Simulation summary

baddeleyite-type hafnium dioxide, Mg_Hf-Ti_Hf pair, most stable configuration of each charge state
functional: r²SCAN
remark: the pair may not be bound; not checked against measurements
transition level above valence band (-2/-3): 3.91 eV
pressure coefficient of the transition level's height above the valence band (-2/-3): 31 meV/GPa
pressure coefficient of the transition level's depth below the conduction band (-2/-3): -26 meV/GPa

4H-carborundum (P6₃mc), O_C-Vac_C pair, C h site and C k site, spin polarization 0 μB at q=0, 1 μB at q=-1, metastable atomic arrangement at q=0
functional: r²SCAN
remark: this method missed its lab check
transition level above valence band (0/-1): 2.50 eV
transition level below conduction band (0/-1): 0.11 eV

wurtzite gallium mononitride (P6₃mc), O_N-Hᵢ pair, total magnetic moment 1 μB for q = +1 and 0 μB for q = 0, metastable configuration at q = 0
functional: HISS
remark: one charge is never the lowest (negative U); the pair isn't bound at some charges; this method missed its lab check
transition level above valence band (+1/0): 3.45 eV
transition level below conduction band (+1/0): 0.61 eV

wurtzite zinc monoxide (P6₃mc), N_O-Hᵢ pair, total magnetic moment 1 μB for q = +1 and 0 μB for q = 0, metastable configuration at q = 0
functional: DD-r2SCAN
transition level above valence band (+1/0): 0.98 eV
transition level below conduction band (+1/0): 2.37 eV

diamond-cubic germanium (Fd-3m), As_Ge-Vac_Ge pair, μ_tot(q = -1) = 0 μB, μ_tot(q = -2) = 1 μB
functional: HSE06
remark: the spin is unsure; depends on the cell's size
transition level above valence band (-1/-2): 0.40 eV
transition level below conduction band (-1/-2): 0.39 eV

β-Si3N4 (P63/m), Al on Si's site next to Si on N's site, on the N site with 3 Si neighbours at a mean 1.74 Å, net spin 0 μB at charge 0 and 1 μB at charge -1, in a metastable form at charge 0
functional: DD-r2SCAN
remark: one charge is never the lowest (negative U); the pair isn't bound at some charges
transition level above valence band (0/-1): 3.47 eV
transition level below conduction band (0/-1): 3.48 eV

an extra Ni atom in organosilicate glass (SiCOH) with one methyl group to three Si, mean over cells' lowest sites
functional: PBEsol on r2SCAN geometries
remark: not checked against measurements; the glass is a bond-switching model
transition level above valence band (+2/+1): 0.47 eV
transition level above valence band (+1/0): 2.54 eV
transition level above valence band (0/-1): 5.18 eV

Co atom dissolved interstitially in amorphous Hf₂Si₂O₅N₂, average of the lowest-energy sites of the cells
functional: PBEsol on r2SCAN geometries
remark: not checked against measurements; a learned potential made the glass; an electronic state is unsure
transition level above valence band (+2/0): 1.38 eV
transition level above valence band (0/-1): 2.21 eV

ordered ZnSe₀.₂₅S₀.₇₅ (P-43m), Sn_S, atomically ordered alloy
functional: r2SCAN with HSE06 band edges
remark: a charge may not be stable; the host's gap may be too narrow
transition level above valence band (-1/-2): 2.79 eV
transition level below conduction band (-1/-2): 0.24 eV

Al₇BN₈ (Cm), Taᵢ, atomically ordered alloy
functional: G0W0 from r2SCAN + r2SCAN relaxation energies
remark: a lower state may be missing; the guest may have taken a host atom's site; spin-orbit coupling matters here, and is left out; less sure for a partly filled d or f shell; an unsure finite-size correction; the host's gap may be too narrow; not converged with the cell's size; not checked against measurements
transition level above valence band (+5/+3): 0.90 eV
transition level above valence band (+3/+2): 2.89 eV

Fe_Zr defect in a free-standing 1T-ZrS₂ monolayer
functional: r2SCAN+rVV10+SOC
remark: such values missed their lab check
transition level above valence band (+2/+1): -0.40 eV
transition level below conduction band (+2/+1): 1.90 eV
transition level relative to the vacuum level (+2/+1): -7.16 eV
transition level above valence band (-1/-2): 1.68 eV
transition level below conduction band (-1/-2): -0.19 eV
transition level relative to the vacuum level (-1/-2): -5.07 eV

zinc-blende cadmium(II) telluride, Ge_Cd, μ_tot(q = +2) = 0 μB, μ_tot(q = +1) = 1 μB
functional: HISS
remark: this method missed its lab check
transition level above valence band (+2/+1): 0.70 eV
transition level below conduction band (+2/+1): 1.15 eV

ordered Hf₀.₅Zr₀.₅O₂ (Pc), Ti_Hf, μ_tot(q = -1) = 1 μB, μ_tot(q = -2) = 2 μB
functional: HSE06
transition level above valence band (-1/-2): 5.09 eV
transition level below conduction band (-1/-2): 0.52 eV

bromellite (beryllium monoxide), Crᵢ
functional: DD-RSH-CAM
remark: a lower state may be missing; less sure for a partly filled d or f shell; the host's gap may be too wide; this method missed its lab check
transition level above valence band (+3/+2): 5.14 eV
transition level below conduction band (+3/+2): 6.52 eV
transition level above valence band (+2/+1): 7.52 eV
transition level below conduction band (+2/+1): 4.14 eV
transition level above valence band (-3/-4): 10.45 eV
transition level below conduction band (-3/-4): 1.21 eV

single Ti adatom on a free-standing MoS₂ (2H) monolayer at 2% biaxial compression
functional: HSE06
remark: such values missed their lab check
transition level above valence band (+2/+1): 0.46 eV
transition level below conduction band (+2/+1): 2.04 eV
transition level relative to the vacuum level (+2/+1): -5.83 eV

alpha-quartz silicon(IV) oxide (P3₂21), Al_Si-F_O pair, most stable configuration of each charge state
functional: HSEsol
remark: the pair may not be bound; its two charges lie on unlike sites or axes; not checked against measurements
transition level above valence band (0/-2): 6.71 eV
pressure coefficient of the transition level's height above the valence band (0/-2): 6 meV/GPa
pressure coefficient of the transition level's depth below the conduction band (0/-2): 98 meV/GPa

c-boron nitride, B-site Er
functional: r2SCAN with HSE06 band edges + a polaron self-interaction correction
remark: not converged with the cell's size; the host's gap may be too narrow; 4f levels left out
transition level above valence band (+1/0): 0.59 eV
transition level below conduction band (+1/0): 5.20 eV

an extra Sc atom in amorphous sp²-bonded BN, mean over cells' lowest sites
functional: r²SCAN
remark: not checked against measurements; the glass is a bond-switching model; the guest binds to a flaw of the glass in some cells; an electronic state is unsure; charge or spin leaves the guest in some cells; inside a band
transition level above valence band (+2/+1): -0.02 eV

diamond cubic elemental silicon, Se_Si-Clᵢ pair, μ_tot(q = +1) = 0 μB, μ_tot(q = 0) = 1 μB
functional: r²SCAN
remark: it has rearranged away from the named sites; depends on the cell's size; this method missed its lab check
transition level above valence band (+1/0): 0.73 eV
transition level below conduction band (+1/0): 0.05 eV

zinc-blende indium monophosphide, Sb_In, most stable configuration of each charge state
functional: r²SCAN
transition level above valence band (+2/+1): 0.54 eV
pressure coefficient of the transition level's height above the valence band (+2/+1): 15 meV/GPa
pressure coefficient of the transition level's depth below the conduction band (+2/+1): 71 meV/GPa

m-zirconium oxide, Ga_Zr-Ta_Zr pair, most stable configuration of each charge state
functional: r²SCAN
remark: its two charges lie on unlike sites or axes; not checked against measurements
transition level above valence band (0/-1): 4.08 eV
pressure coefficient of the transition level's height above the valence band (0/-1): 16 meV/GPa
pressure coefficient of the transition level's depth below the conduction band (0/-1): -15 meV/GPa

MgZn3Se4 (P-43m), Br on Se's site, an ordered alloy
functional: DD-RSH-CAM + a hydrogenic model with r2SCAN's band mass
remark: this method missed its lab check
transition level above valence band (+1/0): 3.34 eV
transition level below conduction band (+1/0): 0.03 eV

tetragonal BaTiO3 (P4mm), Rh on Ba's site
functional: HSE06
remark: the perfect host is probably unstable at 0 K; less sure for a partly filled d or f shell; the host's gap is unsure
transition level above valence band (+2/+1): 0.69 eV
transition level below conduction band (+2/+1): 2.65 eV
transition level above valence band (+1/0): 1.86 eV
transition level below conduction band (+1/0): 1.49 eV
transition level above valence band (0/-1): 2.52 eV
transition level below conduction band (0/-1): 0.83 eV

ordered Mg₀.₇₅Cd₀.₂₅Te (P-43m), Gd_Mg, atomically ordered alloy
functional: HSE06
remark: the carriers may be the host's own; spin-orbit coupling matters here, and is left out; the host's gap may be too narrow; this method missed its lab check; 4f levels left out
transition level above valence band (+1/-1): 2.54 eV
transition level below conduction band (+1/-1): 0.21 eV

lead zirconium oxide (PbZrO₃) (Pbam), Ru_Zr
functional: r2SCAN with HSE06 band edges
remark: less sure for a partly filled d or f shell; a charge may not be stable; the host's gap is unsure
transition level above valence band (+3/+2): 0.45 eV
transition level below conduction band (+3/+2): 3.41 eV
transition level above valence band (+2/+1): 0.52 eV
transition level below conduction band (+2/+1): 3.33 eV

isolated Ni atom dissolved in bond-switching-generated amorphous SiO₂ of standard density, average of the lowest-energy sites of the cells
functional: HSE06 on r2SCAN geometries
remark: not checked against measurements; the glass is a bond-switching model
transition level above valence band (+2/+1): 2.30 eV
transition level above valence band (+1/0): 5.00 eV
transition level above valence band (0/-1): 5.71 eV

ZB gallium monoarsenide, Sn_Ga-Vac_As pair, total magnetic moment 1 μB for q = +1 and 0 μB for q = 0, metastable configuration at q = +1
functional: HSE06
remark: one charge is never the lowest (negative U)
transition level above valence band (+1/0): 0.41 eV
transition level below conduction band (+1/0): 0.94 eV

W on Te's site in free-standing monolayer 2H-MoTe2
functional: HSE06
remark: such values missed their lab check
transition level above valence band (0/-1): 1.09 eV
transition level below conduction band (0/-1): 0.48 eV
transition level relative to the vacuum level (0/-1): -4.13 eV

tetragonal SrTiO3 (I4/mcm), Ag on Ti's site, net spin 2 μB at charge -1 and 1 μB at charge -2
functional: HISS
remark: depends on the cell's size; may include a distortion of the host itself; this method missed its lab check
transition level above valence band (-1/-2): 1.83 eV
transition level below conduction band (-1/-2): 2.23 eV

GeAsSe (Pnna), Bi on Se's site
functional: G0W0 from r2SCAN + r2SCAN+rVV10 relaxation energies
remark: spin-orbit coupling matters here, and is left out; not converged with the cell's size; not checked against measurements
transition level above valence band (+1/0): 0.80 eV
transition level above valence band (0/-1): 1.57 eV

ferroelectric LiTaO3 (R3c), Fe on Li's site
functional: r2SCAN with HSE06 band edges
remark: less sure for a partly filled d or f shell; the host's gap is unsure; this method missed its lab check
transition level above valence band (+4/+2): 1.36 eV
transition level below conduction band (+4/+2): 4.08 eV
transition level above valence band (+2/+1): 3.31 eV
transition level below conduction band (+2/+1): 2.13 eV
transition level above valence band (+1/0): 4.62 eV
transition level below conduction band (+1/0): 0.82 eV

rhenium interstitial embedded in the layer of an unsupported 2H-WSe₂ monolayer
functional: rev-vdW-DF2
remark: the same atoms are lower as another defect; its charges may be different centres; such values missed their lab check
transition level above valence band (+2/+1): -0.54 eV
transition level below conduction band (+2/+1): 2.14 eV
transition level relative to the vacuum level (+2/+1): -5.85 eV
transition level above valence band (+1/0): 0.44 eV
transition level below conduction band (+1/0): 1.16 eV
transition level relative to the vacuum level (+1/0): -4.87 eV